First-principles data

Formula	Space group	System	Functional	Undoped Seebeck coefficient at 900 K (scattering rate proportional to the DOS) [μV K⁻¹]
Sr₂Cu₂ZrS₅	No. 12	temperature: 900, bands: hse06	Boltzmann transport with scattering in proportion to the density of states (r2SCAN's bands fitted to HSE06's, with spin-orbit coupling)	-304
CdGa₄Sb₄S	No. 160	temperature: 900, bands: hse06	Boltzmann transport with scattering in proportion to the density of states (r2SCAN's bands fitted to HSE06's, with spin-orbit coupling)	-275
PbSb₂Te₄	No. 166	temperature: 900, bands: hse06	Boltzmann transport with scattering in proportion to the density of states (r2SCAN's bands fitted to HSE06's, with spin-orbit coupling)	-29
Ge2TeSe	R3m	temperature: 900, bands: hse06	Boltzmann transport with scattering in proportion to the density of states (r2SCAN's bands fitted to HSE06's, with spin-orbit coupling)	-159